Computed values

1. zinc-blende germanium carbide, -2.25% (110) biaxial strain: HSE06@PBE calculated band gap E_g 2.10 eV
2. ZrSnSe4, free-standing 2D crystal, both in-plane lattice constants changed by -0.75%: PBEsol calculated band gap E_g 0.00 eV